Calculated properties

When gaseous CrOF3 (name: trifluorooxochromium) is calculated with ωB97X-D3(BJ), the largest F-Cr-O angle is 116 degrees.